Calculated properties

Task: estimate the PET-MAD-S 1.6 (machine-learned potential) result for W₂B₂C (Imm2).
Answer: polycrystalline shear modulus in the Voigt-Reuss-Hill approximation 112.3 GPa, VRH-averaged elastic modulus E 300.7 GPa, largest normal-mode wavenumber at the simulation cell's Brillouin-zone center 790.8 cm^-1, ν_VRH 0.339, isotropic aggregate VP 5.741 km/s and polycrystalline shear wave velocity 2.834 km/s

Q: What does r2SCAN give for Ta₄Co₃Ir₃Al₆ (Fmm2)?
A: The electronic density of states near the Fermi level (within about 0.4 eV) is 0.627 states/eV per atom, the spin polarization near the Fermi level is -8.24 % and the largest atomic spin magnetic moment is 1.560 μ_B.

Task: estimate the r²SCAN+rVV10 result for a neutral O vacancy defect in Ba₂YHfO₆ (Fm3̄m) (simulation box of 40 atoms).
Answer: electronic density of states near the Fermi level (within about 0.4 eV) 0.609 states/eV per atom

Task: estimate the SevenNet-l3i5 (machine-learned potential) result for BaSr₃Sb₂O (I4mm).
Answer: compression modulus 34 GPa

Task: estimate the HSE06 result for a neutral Zr vacancy defect in Hf₂Zr₂C₃ (P1̄) (simulation box of 28 atoms).
Answer: electronic density of states near the Fermi level (within about 0.4 eV) 0.254 states/eV per atom

Task: estimate the r²SCAN+SOC result for neutral Y on the Ru site in Y₄RuIr₂ (R3̄m) (28-atom simulation cell, with respect to the elemental phases) (remark: doubtful: it includes the strain energy of another functional's geometry).
Answer: defect formation energy 1.78 eV

Task: estimate the AM05+U result for B1 CdO.
Answer: electronic density of states near the Fermi level (within about 0.4 eV) 0.271 states/eV per atom

Task: estimate the BEEF-vdW result for Sb at the Si position in Fe-langasite Sr₃Fe₃Si₂NbO₁₄ (1 out of 6) (remark: not the ground state).
Answer: total magnetic moment per cell 44 μ_B and largest atomic spin magnetic moment 3.914 μ_B